Calculated properties

| Formula | Symmetry | Theory | Result |
|---|---|---|---|
| La2AgSi | Fm-3m, no. 225 | PET-OMAD-S (machine-learned potential) | shear modulus (Hill average) 11.10 GPa; Young's modulus (Hill average) 31.47 GPa; elastic constant C11 69.47 GPa; elastic constant C12 60.14 GPa; elastic constant C44 19.59 GPa; Poisson's ratio (Hill average) 0.417 |
| Ti3IrRh2 | P4/mmm, no. 123 | PET-OMat-S (machine-learned potential) | shear modulus (Hill average) 60.28 GPa; Young's modulus (Hill average) 163.8 GPa; elastic constant C11 295.6 GPa; elastic constant C12 127.1 GPa; elastic constant C13 158.9 GPa; elastic constant C33 261.8 GPa |